Calculated properties

## LiAg3Ge2O6 (P21, monoclinic)
HSE06 results
density: 5.782 g/cm³
mean distance to the nearest neighbour: 1.887 Å
lattice constant a: 4.702 Å
lattice constant b: 10.35 Å
lattice constant c: 6.751 Å
β of the conventional cell: 91.11 °

## BiGaSeTe2 (R-3m, rhombohedral)
r2SCAN+rVV10 results
density: 6.949 g/cm³
mean distance to the nearest neighbour: 2.871 Å
lattice constant a: 4.108 Å
lattice constant c: 60.13 Å
mean distance from the Ga site to its 6 nearest neighbours: 2.810 Å

## Be2CdZn3Te6 (P3m1, trigonal)
r2SCAN results
density: 5.469 g/cm³
mean distance to the nearest neighbour: 2.572 Å
lattice constant a: 4.261 Å
lattice constant c: 21.09 Å
mean distance from the Be site to its 4 nearest neighbours: 2.537 Å

## TaRe3S4Se4 (P3m1, trigonal)
rVV10 results
density: 8.026 g/cm³
mean distance to the nearest neighbour: 2.506 Å
lattice constant a: 3.393 Å
lattice constant c: 24.57 Å
mean distance from the Re site to its 6 nearest neighbours: 2.473 Å

## NbNiGe (P63mc, hexagonal)
r2SCAN results
density: 8.586 g/cm³
mean distance to the nearest neighbour: 2.470 Å
lattice constant a: 4.092 Å
lattice constant c: 5.982 Å
mean distance from the Nb site to its 14 nearest neighbours: 2.836 Å

## Mg3Sn2Te5 (C2/m, monoclinic)
r2SCAN results
density: 5.435 g/cm³
mean distance to the nearest neighbour: 2.993 Å
lattice constant a: 13.64 Å
lattice constant b: 6.197 Å
lattice constant c: 9.659 Å
β of the conventional cell: 134.8 °

## CrAu3 (Pm-3m)
r2SCAN results
density: 15.61 g/cm³
mean distance to the nearest neighbour: 2.892 Å
lattice constant a: 4.089 Å
mean distance from the Au site to its 12 nearest neighbours: 2.892 Å

## MgRuNiAl (F-43m)
r2SCAN results
density: 6.653 g/cm³
mean distance to the nearest neighbour: 2.577 Å
lattice constant a: 5.951 Å
mean distance from the Ru site to its 8 nearest neighbours: 2.577 Å

## CuAg (Fd-3m, cubic)
r2SCAN results
density: 9.768 g/cm³
mean distance to the nearest neighbour: 2.741 Å
lattice constant a: 7.754 Å
mean distance from the Cu site to its 12 nearest neighbours: 2.741 Å
lab value: CuAg (amorphous): density = 9.75 g/cm³ (metallic glass)

## KIrTe2 (P-3m1)
r2SCAN results
density: 7.154 g/cm³
mean distance to the nearest neighbour: 2.900 Å
lattice constant a: 4.110 Å
lattice constant c: 7.720 Å
mean distance from the Te site to its 3 nearest neighbours: 2.700 Å

## AgGa2BiTe2 (I-4m2, tetragonal)
r2SCAN results
density: 6.291 g/cm³
mean distance to the nearest neighbour: 2.713 Å
lattice constant a: 4.415 Å
lattice constant c: 19.27 Å
mean distance from the Bi site to its 4 nearest neighbours: 2.720 Å

## TiTeSe (Cm, monoclinic)
r2SCAN+D3(BJ) results
density: 5.696 g/cm³
mean distance to the nearest neighbour: 2.603 Å
lattice constant a: 6.321 Å
lattice constant b: 10.96 Å
lattice constant c: 6.429 Å
β of the conventional cell: 91.43 °
lab value: TiTeSe (CdI2 type, P-3m1): density = 5.79 g/cm³ (X-ray diffraction)

## Y2H2Se3S (Pm, monoclinic)
HSE06+D3 results
density: 3.854 g/cm³
mean distance to the nearest neighbour: 2.114 Å
lattice constant a: 5.499 Å
lattice constant b: 4.124 Å
lattice constant c: 8.526 Å
β of the conventional cell: 90.24 °

## Ta3Sc2Zn (P4/mmm)
r2SCAN results
density: 10.33 g/cm³
mean distance to the nearest neighbour: 2.836 Å
lattice constant a: 2.864 Å
lattice constant c: 13.68 Å
mean distance from the Ta site to its 12 nearest neighbours: 2.990 Å

## SnPb3O6 (R3)
PBEsol results
density: 7.731 g/cm³
mean distance to the nearest neighbour: 2.164 Å
lattice constant a: 5.644 Å
mean distance from Pb to its 3 nearest neighbours: 2.207 Å
mean distance from Sn to its 3 nearest neighbours: 2.132 Å

## LaAuMgSb2 (P3m1, trigonal)
r2SCAN results
density: 6.676 g/cm³
mean distance to the nearest neighbour: 2.877 Å
lattice constant a: 4.662 Å
lattice constant c: 7.976 Å
mean distance from the Mg site to its 4 nearest neighbours: 2.882 Å